hybrid DFT (HSE06) gives a La<sub>Sr</sub> center in tetragonal strontium titanium oxide (I4/mcm, tetragonal) (1 in 8) (remark: doubtful) a total spin moment per cell of 0.500 μ_B and a maximum site-projected spin moment of 0.053 μ_B.

DFT (r2SCAN) gives a neutral F interstitial in FrIBrCl (R3m) (32-atom cell) a total spin moment per cell of 1 μ_B and a maximum site-projected spin moment of 0.309 μ_B.

DFT (PBEsol) gives a neutral Lu vacancy in KLuO2 (R-3m) (28-atom cell) a total spin moment per cell of 2.988 μ_B and a maximum site-projected spin moment of 0.250 μ_B.

MS1 gives a P<sub>O</sub> center (site 2 of 4) in barium tellurate (P2<sub>1</sub>/c, monoclinic) (1 in 32) a total spin moment per cell of 1.002 μ_B and a maximum site-projected spin moment of 0.373 μ_B.

PBE0-1/3 gives a Mn<sub>Ga</sub> center (site 3 of 4) in ordered In<sub>0.2</sub>Ga<sub>0.8</sub>N (Cm, monoclinic) (1 in 12) a total spin moment per cell of 4 μ_B and a maximum site-projected spin moment of 3.499 μ_B.

HSEsol gives a Fe<sub>Ir</sub> center in intermetallic SrCa<sub>2</sub>LaIr (P2/m, monoclinic) (1 in 6) (remark: doubtful) a total spin moment per cell of 2.662 μ_B.

DFT (r2SCAN) predicts that a neutral V<sub>N</sub> center in CoCNO<sub>2</sub>H<sub>5</sub>Cl<sub>2</sub> (C2/c, monoclinic) (48-atom cell) has a total spin moment per cell of 11 μ_B and a maximum site-projected spin moment of 2.537 μ_B.

DFT (r2SCAN) gives a neutral V<sub>Np</sub> center in NaCl-type neptunium nitride (32-atom cell) (remark: doubtful) a total spin moment per cell of 48.89 μ_B.

WC predicts that a P<sub>Se</sub> center in Sr<sub>3</sub>SeTe<sub>2</sub> (C2/m, monoclinic) (1 in 5) has a total spin moment per cell of 1 μ_B and a maximum site-projected spin moment of 0.530 μ_B.

hybrid DFT (HSE06) gives a Co<sub>Cu</sub> center in stannite-type MnCu<sub>2</sub>GeSe<sub>4</sub> (1 in 8) a total spin moment per cell of 22.01 μ_B and a maximum site-projected spin moment of 4.388 μ_B.

DFT (PBEsol) gives a neutral P vacancy in a sheet of AuPS2 (32-atom cell) a total spin moment per cell of 1 μ_B and a maximum site-projected spin moment of 0.178 μ_B.

AM05 gives a neutral V<sub>S</sub> center (next to 1 Ni) in a sheet of nickel tantalum sulfide NiTa<sub>2</sub>S<sub>6</sub> (27-atom cell) (remark: doubtful) a total spin moment per cell of 0.673 μ_B.

AM05 predicts that a neutral V<sub>Rb</sub> center in rubidium tin antimonide Rb<sub>2</sub>SnSb<sub>2</sub> (Ibam, orthorhombic) (30-atom cell) (remark: doubtful) has a total spin moment per cell of 0.431 μ_B and a maximum site-projected spin moment of 0.081 μ_B.

rMS-RPBEl predicts that Ge substituting for Ga in GaS (R-3m) (1 in 14) has a total spin moment per cell of 0.999 μ_B and a maximum site-projected spin moment of 0.172 μ_B.

DFT (PBEsol) predicts that a neutral H<sub>i</sub> center in La<sub>3</sub>SbO<sub>7</sub> (Cmcm, orthorhombic) (44-atom cell) has a total spin moment per cell of 0.986 μ_B and a maximum site-projected spin moment of 0.160 μ_B.

DFT (r2SCAN) predicts that a neutral Ni<sub>i</sub> center in nickel sulphate (Cmcm, orthorhombic) (36-atom cell) (remark: not the ground state) has a total spin moment per cell of 12 μ_B and a maximum site-projected spin moment of 1.594 μ_B.